Simulation summary

1. BaPtAuIn [R3m]: DFT-r2SCAN 400–700 nm absorption cross section per volume of a sphere in water in the small-particle limit 27 μm²/μm³, 700–1350 nm absorption cross section per volume of a sphere in water in the small-particle limit 5.7 μm²/μm³
2. HfNiZn5 [P4/mmm]: DFT-r2SCAN 400–700 nm absorption cross section per volume of a sphere in water in the small-particle limit 18 μm²/μm³, 700–1350 nm absorption cross section per volume of a sphere in water in the small-particle limit 6.5 μm²/μm³